When an O atom (bonded to 1 In and 2 Ga; 3.58 Å from the defect) at interstitial H (charge -1; as a hydroxyl; nearest metals In at 2.5 Å, In at 2.7 Å, Zn at 2.7 Å, In at 2.7 Å and In at 2.9 Å) in InGaZnO4 in a low-density amorphous state at 5.53 g/cm³ is calculated with r²SCAN (remark: not checked against measurements; a learned potential made the glass; metals trap two of the electrons, and in HSE06 such forms are almost never as stable as charge +1; includes a lasting rearrangement of the glass; without the cell's charged background, about 0.2 eV higher per unit of positive charge; with the core hole its sign may differ), the initial-state chemical shift of the O 1s binding energy from its mean in the defect-free film is -0.14 eV and the O 1s BE shift (initial state only, same atom, defective minus pristine) is -0.31 eV.